According to r2SCAN with HSE06 band edges, δ′-SrSiO3 (space group P21/c) (remark: only lower bounds) has a p type limit above valence band of 1.19 eV and a n type limit below conduction band of 0.99 eV.